compound & symmetry & case & functional & remark & total spin magnetic moment of the cell [Bohr magnetons] & maximum local spin moment [Bohr magnetons] \\
\hline
ZnSiO3 & Imm2 & N substituting for O (site 4 of 4), 5.56% N & LDA & - & 1 & 0.449 \\
stannite-type CZGS & - & neutral Zn vacancy (V$_\text{Zn}$), 32-atom cell & BLYP+D3(BJ) & - & 0.024 & 0.002 \\
ordered Zr$_{0.5}$Ti$_{0.5}$O$_2$ & Pmma & vanadium at the titanium position, 1 in every 8 substituted & PBEsol & doubtful: the moment doesn't fit the electron count, so bands are partly filled on this k-mesh & 0.778 & 0.589 \\
lithium carbide LiC & Immm & nitrogen at the carbon position (N$_\text{C}$), 1 in every 16 substituted & PW91 & doubtful: the moment doesn't fit the electron count, so bands are partly filled on this k-mesh & 0.775 & 0.169 \\
BaSrZrTiO$_6$ & P4$_2$/m & vanadium at the zirconium position, 1 in every 4 substituted & PBEsol & - & 1 & 0.653 \\
indium aluminum arsenide In$_2$AlAs$_3$ & I-4m2 & neutral arsenic monovacancy (V$_\text{As}$) (next to 4 In), 30-site supercell & revTPSS & doubtful: the moment doesn't fit the electron count, so bands are partly filled on this k-mesh & 0.745 & 0.043 \\
Ga2AlN3 & Imm2 & Hg substituting for Ga, 1 in 10 & r2SCAN+D3(BJ) & - & 1 & 0.188 \\
hexagonal CsMgCl3 & P63/mmc & neutral Cs vacancy, 30-atom cell & r2SCAN & doubtful: the moment doesn't fit the electron count, so bands are partly filled on this k-mesh & 0.750 & 0.045 \\
CdZn2O3 & Cmc21 & neutral Cd vacancy, 24-atom cell & PBEsol & doubtful: the moment doesn't fit the electron count, so bands are partly filled on this k-mesh & 1.468 & 0.321 \\
ordered In$_{0.5}$Ga$_{0.5}$P & P3m1 & neutral gallium monovacancy (V$_\text{Ga}$), 36-site supercell & r2SCAN & - & 1.066 & 0.121 \\
soda niter (NaNO$_3$) & - & silicon at the nitrogen position (Si$_\text{N}$), 1 in every 6 substituted & r2SCAN & - & 1 & 0.223 \\
InGaSeTe & P3m1 & Bi substituting for Se (next to 3 In), 1 in 8 & LDA & doubtful & 0.000 & 0.000 \\
SrAs2O6 & P-31m & Ge substituting for As, 1 in 6 & AM05 & - & 1 & 0.087 \\
hafnium sulfide HfS$_2$ & - & antimony at the sulfur position (Sb$_\text{S}$) in a sheet, 12.5% Sb-doped & PBE & doubtful & 0.119 & 0.030 \\
ordered ZnS$_{0.5}$Se$_{0.5}$ & P3m1 & neutral zinc monovacancy (V$_\text{Zn}$) (site 1 of 6), 36-site supercell & LDA & doubtful & 0.218 & 0.049 \\
cotunnite (PbCl$_2$) & Pnma & indium at the lead position (In$_\text{Pb}$), 1 in every 8 substituted & mBJ & - & 1 & 0.545 \\